First-principles data

With ωB97X-D3(BJ), we obtain for gaseous GeBr4⁺ (doublet, cation of: germanium tetrabromide) a shortest center-to-ligand Ge-Br distance of 2.209 angstrom, a maximum centre-to-ligand Ge–Br distance of 2.333 angstrom, a minimum Br-Ge-Br angle of 77 degrees and a max. bond angle Br-Ge-Br of 119 degrees.